First-principles data

crystal	symmetry	method	remark	bulk modulus B_0 [GPa]	experiment
PtAg8	I4/mmm	PET-OMat-S (machine-learned potential)	-	96	-
CoGa2Al6	Immm	DFT (PBEsol)	-	86	-
Pd2CoCuIn8	I4/mmm	DFT (r2SCAN)	-	87	-
CuRu2PtZn	C2/c	PET-OMAD-S (machine-learned potential)	-	225	-
Ti8Pb3SiN4	R-3m	DFT (PBEsol)	-	143	-
MgMnRhPt	F-43m	MACE-MPA-0 (machine-learned potential)	-	155	-
WMoCr	P4/nmm	MACE-MPA-0 (machine-learned potential)	-	303	-
BiSb2As5Te6	Pm	MACE-MPA-0 (machine-learned potential)	-	34	-
Ni4InSb	Cmcm	MACE-MPA-0 (machine-learned potential)	-	132	-
TaNb2VC2	P3m1	DFT (PBEsol)	-	238	-
Co2Ni3	I4/mmm	DFT (PBEsol)	-	236	-
Co7Cu	Imm2	EAM (force field)	-	180	-
ordered HfTe0.5Se3.5	Pm	PET-OMAD-S (machine-learned potential)	-	42	-
W5Ta4	I4/mmm	EAM (force field)	-	251	-
Tl2MnBrCl5	I4mm	DFT (PBEsol)	-	21	-
HfAuN	Pmmn	DFT (PBEsol)	-	130	-
Sc2Pt5Ge	Pbam	DFT (PBEsol)	-	196	-
RbAgAu2Se2	C2/m	PET-OMat-S+D3(BJ) (machine-learned potential)	doubtful: it relaxed to a cell whose proportions differ from the given one's by over 8%	17	-
Sn4Ge4SeSTe6	P-1	SevenNet-0 (machine-learned potential)	-	42	-
InGaPAs	P2221	hybrid DFT (HSE06)	-	64	-
Ti3NSe	Cmcm	SevenNet-0 (machine-learned potential)	-	113	-
Zn4Ga	C2/m	DFT (PBEsol)	-	78	-
TiV2MoSi2	Pm	PET-OMAD-S (machine-learned potential)	-	172	-
Ni3AgAl2	P4/mmm	PET-OMat-S (machine-learned potential)	-	143	-
ScAlO3	P21/m	DFT (PBEsol)	-	154	ScAlO3 (orthorhombic perovskite, Pnma): bulk modulus = 232 GPa (298 K)
In3AlP2As2	Fmm2	DFT (PBEsol)	-	65	-
TiMoC	I41md	DFT (PBEsol)	-	210	-
NiSn2	Fm-3m	SevenNet-l3i5 (machine-learned potential)	-	76	-
Sc6ZnTe2	P-62m	DFT (PBEsol)	-	77	-
CdBiSb	P3m1	PET-OMat-S (machine-learned potential)	-	28	-
MgHfNiCu	F-43m	SevenNet-0 (machine-learned potential)	-	126	-
CaPd2PAs	I4mm	PET-OMat-S (machine-learned potential)	-	96	-